* In4Sn4Bi3Sb (space group P-43m), at 1.5 GPa: DFT (r2SCAN) cell length a 7.278 Å, mass density 7.250 g/cm3, mean NN distance 3.127 Å, min. Bi–1NN distance 3.176 Å, maximum first-shell bond length around bismuth 3.176 Å, ΔV/V_0 -3.634 %
* CoRu3MoTi3 (space group No. 99), +3% biaxial strain in the (100) plane: DFT (r2SCAN) total magnetic moment per atom 0.25 μB/atom
* NbCr8 (space group I4/mmm): PET-OMat-S (machine-learned potential) elastic tensor component C44 79.94 GPa, Poisson's ratio ν_H in the Hill approximation 0.293, aggregate compressional wave velocity V_P 6.668 km s⁻¹, transverse wave speed c_T in a polycrystalline solid 3.606 km s⁻¹, elastic Debye temperature θ_D 518.4 K
* Mo3Sb (space group No. 223): AM05 mean density of states in a window of roughly ±0.2 eV centred on E_F 0.699 states/eV per atom